Calculated properties

formula; space group; system; method; d_As–Be (3 nearest Be) [Å]; As–Be bond-stretching force constant (3 nearest Be neighbours) [eV/Å²]; separation between arsenic and its 4th closest neighboring beryllium atom [Å]; As–Be stretching force constant for the 4th nearest Be atom [eV/Å²]
wurtzite BeO; P63mc; As on O's site, charge -1; r²SCAN; 1.96; 15.0; 1.98; 13.4